Computed values

Task: estimate the r²SCAN result for Bi3InMo2O12 (C2/c, monoclinic).
Answer: effective hole mass along the ab-plane normal 1.9 m0, hole eff. mass (a direction) 4.2 m0 and hole effective mass along [010] 10 m0

Q: What does r2SCAN+U+rVV10 give for KCaMnCl5 (C2/c)?
A: The mh* (8° from a) is 1.9 m0, the hole effective mass along [010] is 3.9 m0 and the hole eff. mass (8° from ab-plane normal) is 4.4 m0.

Task: estimate the r2SCAN+rVV10 result for H14SiC4N2F6 (P-1, triclinic).
Answer: mh* (5° from a) 5.8 m0, hole effective mass at 15° from [01−1] 8.1 m0 and hole effective mass at 21° from [1−1−1] 14 m0

Task: estimate the r²SCAN result for Na2HoYS4 (P2/m, monoclinic).
Answer: hole eff. mass (a direction) 0.81 m0, hole effective mass along [010] 0.82 m0 and effective hole mass along the ab-plane normal 2.5 m0

Q: What does r²SCAN give for Ra2ZnN2 (I4/mmm, tetragonal)?
A: The hole effective mass in the ab plane is 0.66 m0 and the mh* along c is 1.8 m0.

Q: What does r2SCAN+rVV10 give for Rb4Dy3NpS8 (R-3m, rhombohedral)?
A: The hole effective mass in the ab plane is 1.4 m0 and the mh* along c is 26 m0.

Task: estimate the r2SCAN+U+rVV10 result for Fe2InI8 (Cm, monoclinic).
Answer: hole effective mass along [010] 0.62 m0 and hole eff. mass (a direction) 7.4 m0

Q: What does r²SCAN give for Mg6SeS5 (C2/m)?
A: The mh* (7° from a*) is 0.73 m0, the hole eff. mass (7° from c) is 1.3 m0 and the hole effective mass along [010] is 1.4 m0.

Task: estimate the r2SCAN+rVV10 result for KCeSiS4 (P2_1/m, monoclinic).
Answer: hole effective mass along [010] 5.7 m0

Q: What does r²SCAN give for K2NaLaF6 (P2_1/c, monoclinic)?
A: The mh* along c is 8.2 m0 and the hole effective mass along [010] is 20 m0.

Q: What does r²SCAN give for Pr3Si2O8Cl (C2/c, monoclinic)?
A: The hole eff. mass (19° from ab-plane normal) is 3.0 m0, the hole effective mass along [010] is 4.4 m0 and the mh* (19° from a) is 10 m0.

Q: What does r2SCAN+rVV10 give for ZnGa2Te4 (I-42m)?
A: The hole effective mass in the ab plane is 0.37 m0 and the mh* along c is 0.52 m0.

Task: estimate the r²SCAN result for RbCoZnH6 (P312, trigonal).
Answer: hole effective mass in the ab plane 5.8 m0 and mh* along c 18 m0

Q: What does r2SCAN+rVV10 give for Ba2P3 (P2_1/c, monoclinic)?
A: The hole effective mass at 4° from [10−1] is 1.2 m0, the mh* (28° from a*) is 1.5 m0 and the hole effective mass along [010] is 2.2 m0.

Task: estimate the r2SCAN+rVV10 result for K2TbErTe4 (P2/m, monoclinic).
Answer: hole eff. mass (a direction) 0.37 m0, hole effective mass along [010] 0.37 m0 and effective hole mass along the ab-plane normal 2.2 m0

Q: What does r²SCAN give for Rb2LiRh3F12 (R-3m, rhombohedral)?
A: The hole effective mass in the ab plane is 8.4 m0 and the mh* along c is 29 m0.